DFT results

Formula & Symmetry & System & Functional & Remark & Result \\
\hline
LaY3O6 & C2, no. 5 & magnesium incorporated on the yttrium sublattice, site 4c at 0.24 0.28 0.74 & r²SCAN with HSE06 band edges & - & N_unpaired (q = +1) 0.00; N_unpaired (q = 0) 1; N_unpaired (q = -1) 0.00 \\
Li4TaNb3O12 & R3 & F on O's site, site 9b at 0.01 0.38 0.47 & r²SCAN with HSE06 band edges & further charges may be stable & N_unpaired (q = +1) 0.00; N_unpaired (q = 0) 1 \\
AgMg2GaTe4 & I-42m, no. 121 & vacancy on the magnesium sublattice & r²SCAN+rVV10 with HSE06 band edges & further charges may be stable & N_unpaired (q = -1) 1; N_unpaired (q = -2) 0.00 \\
Ag2Zn3F8 & C2/m & Ag vacancy & r²SCAN with HSE06 band edges & further charges may be stable; Its formation energy is below zero at every Fermi level, so either the crystal takes up this defect in bulk, or a competing phase that would limit it isn't listed & N_unpaired (q = 0) 1; N_unpaired (q = -1) 0.00 \\
SrCa3Hf4O12 & Pm, no. 6 & lanthanum incorporated on the calcium sublattice, site 1a at 0.48 0 0.51 & r²SCAN with HSE06 band edges & further charges may be stable & N_unpaired (q = +1) 0.00; N_unpaired (q = 0) 1 \\
Rb2GeS3 & C2/m, no. 12 & vacancy on the sulfur sublattice, site 4i at 0.39 0 0.59 & r²SCAN+rVV10 with HSE06 band edges & further charges may be stable & N_unpaired (q = +2) 0.00; N_unpaired (q = +1) 1; N_unpaired (q = 0) 0.00 \\
4H-SiC & P63mc & La on Si's site, site 2a at 0 0 0 & r²SCAN with HSE06 band edges & - & N_unpaired (q = +2) 3; N_unpaired (q = 0) 1; N_unpaired (q = -1) 0.00 \\
BaTaF7 & Pa-3, no. 205 & oxygen incorporated on the fluorine sublattice, site 24d at 0.1 0.13 0.77 & r²SCAN with HSE06 band edges & - & N_unpaired (q = +2) 1; N_unpaired (q = +1) 0.00; N_unpaired (q = 0) 1; N_unpaired (q = -1) 0.00 \\
β-SrCN2 & R-3m & interstitial Cu & r²SCAN with HSE06 band edges & further charges may be stable & N_unpaired (q = +2) 1; N_unpaired (q = +1) 0.00; N_unpaired (q = -1) 0.00 \\
LiCuCO3 & P21/c & F on O's site, site 4e at 0.15 0.24 0.45 & r²SCAN with HSE06 band edges & - & N_unpaired (q = +1) 0.00; N_unpaired (q = 0) 1; N_unpaired (q = -1) 0.00 \\
double perovskite La2MgTiO6 & - & aluminum incorporated on the magnesium sublattice & r²SCAN with HSE06 band edges & further charges may be stable & N_unpaired (q = +1) 0.00; N_unpaired (q = 0) 1 \\
chalcopyrite LiAlTe2 & - & aluminum-on-tellurium antisite & r²SCAN+rVV10 with HSE06 band edges & further charges may be stable & N_unpaired (q = +3) 0.00; N_unpaired (q = +1) 0.00; N_unpaired (q = 0) 1; N_unpaired (q = -1) 2; N_unpaired (q = -2) 1 \\